First-principles data

[r2SCAN] LiBa2PtO6 (Fm-3m, No. 225): formation enthalpy = -1.81 eV atom⁻¹